DFT-PBEsol predicts that AgCuHgGeTe4 (C2, no. 5) (ordered C2 structure) has an energy of formation of 0.0 eV/atom.